Calculated properties

low-density amorphous structure of InGaZnO4 at 5.53 grams per cubic centimetre, O atom (neighbours Ga at 1.85 Å (which has 4 O), Ga at 1.87 Å (4 O), In at 2.21 Å (5 O); 2.94 Å from the defect) at an O vacancy (charge 0; the missing O was bonded to 2 In and 1 Ga; nearest metals Ga at 1.8 Å, In at 1.8 Å, In at 2.7 Å, Ga at 2.9 Å and Zn at 3.3 Å); LAK ΔSCF on r2SCAN geometries (remark: not checked against measurements; a learned potential made the glass); O 1s binding energy relative to the average for oxygen in the defect-free film: 0.16 eV
α-cristobalite SiO2(101) with 4.9 single silanols per nm², reaction O-SiH3* + H2O → O-SiH2(OH)* + H2 (co-reactant's ligand exchange; following O-H* + SiH3(NiPr2) → O-SiH3* + HNiPr2; the grafted Si is bonded to one O of the surface), 1.63 nm² cell; transition-state theory on ωB97M-V//r2SCAN+rVV10 with a CCSD(T) cluster correction (remark: r2SCAN+rVV10 missed its lab check on barriers); log10 of the rate constant in s⁻¹ from the adsorbed state at 300 °C: -1.9; log10 of the rate constant in s⁻¹ from the adsorbed state at 400 °C: -0.1